First-principles data

PBE gives Mg5Be2B12 (P6/mmm, no. 191) a shear modulus of 93 GPa and a Young's modulus of 230 GPa. r2SCAN gives NdHo3S6 (P2_1/m, no. 11) a shear modulus of 38 GPa and a Young's modulus of 97 GPa. PBE gives V2CrReB4 (Pmm2, no. 25) a shear modulus of 211 GPa and a Young's modulus of 515 GPa. r2SCAN gives KBaCd2Tl2 (P6_3/mmc, no. 194) a shear modulus of 10 GPa and a Young's modulus of 25 GPa.